Calculated properties

At the RPBE on rescaled PBEsol geometries level, the (5 4 1̄) free surface of AlNi (Pm3̄m) (unreconstructed, vicinal to (110)) (remark: not checked against measurements) shows a surface energy γ of 1.58 J m⁻².
As measured, Al (Fm-3m) has a mean surface energy of 1.08 J/m² (solid at melting point). At the RPBE on rescaled PBEsol geometries level, Al(335) (Fm3̄m) (unreconstructed, vicinal to (111)) (remark: not checked against measurements) shows a surface energy γ of 0.86 J m⁻².
At the LDA on r2SCAN+rVV10 geometries level, a free-standing (100) film of 6 cation layers cut from monoclinic (P21/c) ZrO2 (with 1 × (O replaced by 2 F) on each face per 28 Å² cell) (remark: not checked against measurements) shows a surface energy γ (mean of both faces, relative to the crystal and free HF and H2O at 0 K) of 0.42 J m⁻², an energy measured from bulk monoclinic (P21/c) and reservoirs of free HF and H₂O at 0 K of 120.5 meV per cation, an energy of the exchange reaction between the bare film and HF, evolving H₂O, per O replaced by 2 F (negative if exothermic) of -2.419 eV and an absolute vacuum-level difference between the two surfaces of 0.01 eV.
At the LDA on r2SCAN+rVV10 geometries level, a (112̄0)-cut slab of B4 (wurtzite, P63mc) ZnO with 10 cationic layers and vacuum on both sides (with 1 × (O added as a peroxide) on each face per 29 Å² cell) (remark: not checked against measurements) shows a surface energy γ (mean of both faces, relative to the crystal and free O2 at 0 K) of 1.57 J m⁻², an excess energy over bulk wurtzite (space group P63mc) and isolated O₂ at 0 K of 284.6 meV per cation, an E_ads per O bound as peroxide (vs. bare film + O₂, negative if favorable) of 0.632 eV and an absolute vacuum-level difference between the two surfaces of 0.00 eV.
Experimentally, Cu (Fm-3m) has a mean surface energy of 1.72 J/m² (at melting point). At the r2SCAN+rVV10 on rescaled PBEsol geometries level, the (132) surface of Cu (Fm-3m) (unreconstructed, vicinal to (111)) (remark: not checked against measurements) shows a surface energy γ of 2.12 J m⁻².
According to r2SCAN+rVV10, a free-standing (101) film of 5 cation layers cut from non-polar orthorhombic (Pbcn) Hf0.5Zr0.5O2 (indexed on a 4.9 × 5.7 × 5.2 Å cell, Hf and Zr in alternate planes, bare) (remark: not checked against measurements; it may have no barrier to the lower form; only metastable) has a surface energy γ (mean of both faces) of 1.86 J m⁻², a relative energy ΔE referenced to monoclinic P21/c bulk of 1082.1 meV per cation, an E_rel with respect to the lowest minimum located for this film of 12 meV per cation and an absolute vacuum-level difference between the two surfaces of 0.37 eV.
At the one-shot HSE06 on r2SCAN+rVV10 orbitals and geometries level, a (112̄0)-cut slab of B4 (wurtzite, P63mc) AlN with 10 cationic layers and vacuum on both sides (bare) (remark: not checked against measurements) shows a surface energy γ (mean of both faces) of 2.45 J m⁻² and a total energy minus that of bulk wurtzite (B4, P63mc) of 408.7 meV per cation.
According to LDA on r2SCAN+rVV10 geometries, a free-standing (100) film of 6 cation layers cut from rutile (P42/mnm) SnO2 (2×1 cell, with 1 NH3 taken up on each face per 30 Å² cell) (remark: not checked against measurements) has a surface energy γ (mean of both faces, relative to the crystal and free NH3 at 0 K) of 0.42 J m⁻², an E_rel (refs. bulk P42/mnm rutile and free NH₃, 0 K) of 131.8 meV per cation and a [E(slab + n NH₃) − E(bare slab) − n E(NH₃)]/n of -2.124 eV.
At the PBEsol on r2SCAN+rVV10 geometries level, a slab model of the tetragonal HfO₂ (112) surface (P42/nmc, free-standing, 8 cation layers) (indexed on a 3.6 × 3.6 × 5.2 Å cell, with 2 H2O taken up on each face per 36 Å² cell) (remark: the same calculation in r2SCAN+rVV10 missed its lab check; it may have no barrier to the lower form; only metastable) shows a surface energy γ (mean of both faces, relative to the crystal and free H2O at 0 K) of 0.18 J m⁻² and a [E(slab + n H₂O) − E(bare slab) − n E(H₂O)]/n of -1.726 eV.
According to PBEsol on r2SCAN+rVV10 geometries, a substrate-free alpha-Al₂O₃ film (R3̄c corundum) with (0001) orientation and 8 layers of cations (indexed on a 4.8 × 4.8 × 13.0 Å cell, bare) (remark: not checked against measurements) has a surface energy γ (mean of both faces) of 1.85 J m⁻², an energy relative to the bulk α (corundum, R-3c) phase of 282.4 meV per cation and an absolute vacuum-level difference between the two surfaces of 0.00 eV.
At the rev-vdW-DF2 level, Al₅W(101̄2) (P6₃22) (outer planes as cut: Al2/Al2/Al2/AlW at depths of 0.0/0.5/1.0/1.5 Å) (remark: not checked against measurements) shows a surface energy γ (at mid-range chemical potentials) of 1.68 J m⁻², a surface energy γ (Al-poor limit) of 1.74 J m⁻² and a surface energy γ (Al-rich limit) of 1.63 J m⁻².
At the r2SCAN on r2SCAN+rVV10 geometries level, a free-standing (01-11) film of 6 cation layers cut from hexagonal (P-3m1) La2O3 (indexed on a 3.9 × 3.9 × 6.1 Å cell, 2×1 cell, with 3 × (O replaced by NH) on each face per 55 Å² cell) (remark: not checked against measurements) shows a surface energy γ (mean of both faces, relative to the crystal and free NH3 and H2O at 0 K) of 2.14 J m⁻², an energy relative to the bulk hexagonal (P-3m1) phase and free NH3 and H2O at 0 K of 610.2 meV per cation and an energy per O-to-NH exchange on the clean film by reaction with NH₃ and loss of H₂O (products minus reactants) of 1.585 eV.
According to r2SCAN+rVV10//rev-vdW-DF2, the (102) surface of PtSi (Pnma) (outer planes as cut: Pt/Si/Pt/Pt at depths of 0.0/0.1/0.7/1.3 Å, axes: 5.7 × 3.6 × 6.0 Å) (remark: not checked against measurements) has a surface energy γ (at mid-range chemical potentials) of 2.53 J m⁻².
According to r2SCAN+rVV10, an unsupported (101) slab of rutile GeO₂ (space group P42/mnm) containing 6 cation layers (bare) (remark: not checked against measurements) has a surface energy γ (mean of both faces) of 2.06 J m⁻², an energy with the rutile-structured bulk (P42/mnm) taken as zero of 497.4 meV per cation and an absolute vacuum-level difference between the two surfaces of 0.01 eV.
According to one-shot HSE06 on r2SCAN+rVV10 orbitals and geometries, a free-standing (100)-cut slab of Pbca TiO₂ (brookite) containing 6 layers of metal atoms (indexed on a 9.2 × 5.4 × 5.1 Å cell, bare) (remark: not checked against measurements) has a surface energy γ (mean of both faces) of 0.97 J m⁻².
According to RPBE on rescaled PBEsol geometries, AlRu(110) (Pm3̄m) (unreconstructed) (remark: not checked against measurements) has a surface energy γ of 2.06 J m⁻².